Ag2HgSiTe2Se2 in C2, monoclinic | r2SCAN+rVV10 shifted to the HSE06 gap | calculated absorption threshold measured from the band-gap energy: 0.10 eV | photon energy hν at the 10 per micron onset of direct absorption: 1.91 eV | direct optical absorption coefficient α at λ = 589 nm: 12 per μm | ideal PCE at 0.5 μm absorber thickness (direct transitions only): 28.9 %
V3Pd4 in P6/mmm, hexagonal | r2SCAN | bare intraband plasma frequency ħω_p: 4.58 eV | unscreened plasma energy (minimum over polarisation directions): 4.47 eV | lowest volume plasmon energy Ep: 11.36 eV | quasi-static Q_LSPR (−ε1/ε2) at 633 nm: 0.15 | solar absorptance of an opaque sample: 35 % | fraction of daylight transmitted by a 10-nm-thick film: 16 %
RbKSnO3 in C2/c, monoclinic | r2SCAN | calculated minimum direct energy gap: 2.81 eV | calculated band gap with SOC: 2.82 eV
C18H10N4O4Zn in P-1 | r2SCAN+rVV10 | me* along a: 1.8 m_0